{"compound": "diamond cubic Si", "space_group": "Fd-3m", "system": "Se on Si's site, neutral", "method": "r2SCAN meta-GGA", "remark": "rough, as its electronic state depends on the k-points", "distance from Se to Si (the nearest Si) [Å]": 2.51, "distance from Se to Si (the 2nd to 4th nearest Si) [Å]": 2.56}